* YSe(100) contact on InP(100), lattice match 2: r2SCAN+rVV10 with HSE06 band edges (remark: this method failed a lab check: a barrier's change between two metals on one substrate) E<sub>c</sub> − E<sub>F</sub> at the interface 0.933 eV, E<sub>F</sub> − E<sub>v</sub> at the interface 0.449 eV
* interface of CdSe with Zn<sub>0.5625</sub>Cd<sub>0.4375</sub>Se<sub>0.8125</sub>Te<sub>0.1875</sub>, pseudomorphic on Zn<sub>0.125</sub>Cd<sub>0.875</sub>Se(001): HSE06 + spin-orbit coupling conduction band offset ΔE<sub>c</sub> (positive if lower in CdSe) 0.401 eV, valence band offset ΔE<sub>v</sub> (positive if lower in Zn<sub>0.5625</sub>Cd<sub>0.4375</sub>Se<sub>0.8125</sub>Te<sub>0.1875</sub>) -0.261 eV, calculated band gap E<sub>g</sub> of CdSe 1.37 eV, calculated band gap E<sub>g</sub> of Zn<sub>0.5625</sub>Cd<sub>0.4375</sub>Se<sub>0.8125</sub>Te<sub>0.1875</sub> 1.52 eV
* monoclinic ZrO<sub>2</sub>(110)/NbBO<sub>4</sub>(110) junction: r2SCAN+rVV10 interfacial work of separation 1.18 J m⁻², shortest nearest-neighbor distance across the interface 1.77 Å, interfacial dipole -0.894 eV
* Li<sub>3</sub>PO<sub>4</sub>(100)/4H SiC(10-10): r2SCAN+rVV10 with HSE06 band edges valence band offset ΔE<sub>v</sub> (positive if lower in SiC) -3.11 eV, conduction band offset ΔE<sub>c</sub> (positive if lower in SiC) 1.71 eV
* CuGaS<sub>2</sub>(101)/Ag<sub>2</sub>GeS<sub>3</sub>(100): r2SCAN+rVV10 with HSE06 band edges valence band offset ΔE<sub>v</sub> (positive if lower in Ag<sub>2</sub>GeS<sub>3</sub>) 0.321 eV, conduction band offset ΔE<sub>c</sub> (positive if lower in Ag<sub>2</sub>GeS<sub>3</sub>) 0.884 eV
* BaPaO3 (Pm-3m): r2SCAN meta-GGA highest magnetic moment on any atom 0.73 Bohr magnetons, μ_0M_s 0.00 T, ferromagnetic stabilization energy relative to the lowest competing magnetic order -4 meV per magnetic atom
* HgI<sub>2</sub>/PtSe<sub>2</sub> van der Waals heterostructure: r2SCAN+rVV10 interface binding energy 10.4 meV/Å², vertical distance between the layers 3.56 Å, interfacial dipole -0.0230 eV
* Cu(001) coating on tetragonal zirconia-structured ZrO<sub>2</sub>(001): r2SCAN+rVV10 (remark: this method failed a lab check: a work of adhesion's change between two substrates) interfacial work of separation 1.03 J m⁻², work of adhesion (lesser of the work of separation and twice the metal surface energy) 1.03 J m⁻², wetting angle 119 deg [experiment: Cu on ZrO2: work of adhesion 0.65 J/m² (liquid metal)]
* Sb(0001)/cubic CdSe(111)A junction: r2SCAN+rVV10 shortest nearest-neighbor distance across the interface 3.04 Å, interfacial dipole -0.395 eV
* amorphous B<sub>0.9</sub>Hf<sub>0.1</sub>O<sub>1.55</sub> in contact with GaN: r2SCAN with hybrid band edges (remark: a learned potential made the glass) valence-band offset ΔE<sub>v</sub> (barrier for holes from GaN into B<sub>0.9</sub>Hf<sub>0.1</sub>O<sub>1.55</sub>) 1.94 eV
* GdScO<sub>3</sub>(110)/trigonal SiO<sub>2</sub>(10-10) junction: r2SCAN+rVV10 shortest nearest-neighbor distance across the interface 1.62 Å
* PbBrF(001)/AgInTe<sub>2</sub>(001): r2SCAN+rVV10 with HSE06 band edges valence band offset ΔE<sub>v</sub> (positive if lower in AgInTe<sub>2</sub>) -1.86 eV, conduction band offset ΔE<sub>c</sub> (positive if lower in AgInTe<sub>2</sub>) 0.609 eV